{"formula": "gaseous GaH3(NMe3)⁻", "case": "doublet, in loosely held pieces, anion of: trihydrido(trimethylamine)gallium", "xc": "ωB97X-D3(BJ)", "remark": "the ion is at best metastable", "Hirshfeld charge of the gallium atom [e]": -0.27, "Hirshfeld spin density on Ga": 0.84}